{"compound": "AlAs(110) slab", "method": "the study of adsorption in HSE06+D4 (starting from r²SCAN's structures)", "adsorption energy of O by HSE06+D4 [eV]": 0.36, "adsorption energy of S by HSE06+D4 [eV]": -0.25, "adsorption energy of O less that of S by HSE06+D4 [eV]": 0.611}
{"compound": "monoclinic Ta2V3C4(31-2) slab", "space_group": "C2/m, No. 12", "method": "the study of adsorption in HSE06+D4 (starting from r²SCAN's structures)", "adsorption energy of O by HSE06+D4 [eV]": -1.27}
{"compound": "Y10S19", "space_group": "P42/n", "system": "(001) surface", "method": "the study of adsorption in HSE06+D4 (starting from r²SCAN+rVV10's structures)", "adsorption energy of O by HSE06+D4 [eV]": 0.98, "adsorption energy of S by HSE06+D4 [eV]": 0.07, "adsorption energy of O less that of S by HSE06+D4 [eV]": 0.905}
{"compound": "La3Pd4", "space_group": "R-3", "system": "(14-50) surface", "method": "the study of adsorption in HSE06+D4 (starting from r²SCAN's structures)", "adsorption energy of O by HSE06+D4 [eV]": -2.12}
{"compound": "FeB2", "space_group": "Pnma", "system": "(100) surface", "method": "the study of adsorption in HSE06+D4 (starting from r²SCAN's structures)", "adsorption energy of O by HSE06+D4 [eV]": -0.65, "adsorption energy of S by HSE06+D4 [eV]": -2.32, "adsorption energy of O less that of S by HSE06+D4 [eV]": 1.674}
{"compound": "hexagonal TiCrC2(10-10) slab", "space_group": "P6_3/mmc, No. 194", "method": "the study of adsorption in HSE06+D4 (starting from r²SCAN's structures)", "adsorption energy of O by HSE06+D4 [eV]": 0.13}
{"compound": "orthorhombic Sc2AlSi(001) slab", "space_group": "Amm2, No. 38", "method": "the study of adsorption in HSE06+D4 (starting from r²SCAN's structures)", "adsorption energy of O by HSE06+D4 [eV]": -2.05}
{"compound": "V4W3", "space_group": "I4/mmm", "system": "(001) surface", "method": "the study of adsorption in HSE06+D4 (starting from r²SCAN's structures)", "adsorption energy of O by HSE06+D4 [eV]": -2.78}
{"compound": "tetragonal Ti2NbMo2(110) slab", "space_group": "I4/mmm, No. 139", "method": "the study of adsorption in HSE06+D4 (starting from r²SCAN's structures)", "adsorption energy of O by HSE06+D4 [eV]": -2.871}
{"compound": "tetragonal TaMoN(001) slab", "space_group": "P4/nmm, No. 129", "method": "the study of adsorption in HSE06+D4 (starting from r²SCAN's structures)", "adsorption energy of O by HSE06+D4 [eV]": -0.175}
{"compound": "tetragonal ZnBeSe2(110) slab", "space_group": "I-42d, No. 122", "method": "the study of adsorption in HSE06+D4 (starting from r²SCAN+rVV10's structures)", "adsorption energy of O by HSE06+D4 [eV]": 1.41, "adsorption energy of S by HSE06+D4 [eV]": 0.60, "adsorption energy of O less that of S by HSE06+D4 [eV]": 0.805}
{"compound": "monoclinic Zr3NiGe3(20-1) slab", "space_group": "C2/m, No. 12", "method": "the study of adsorption in HSE06+D4 (starting from r²SCAN's structures)", "adsorption energy of O by HSE06+D4 [eV]": -1.37}